First-principles data

Zn<sub>6</sub>Mg<sub>2</sub>Cs<sub>2</sub>As<sub>3</sub>P<sub>3</sub> (Fmm2, no. 42), Fmm2 atomic arrangement with 57% mixed pairs; GGA-PBEsol; energy difference ΔE with respect to the C2 arrangement having 73% dissimilar-atom pairs -5.866 meV atom⁻¹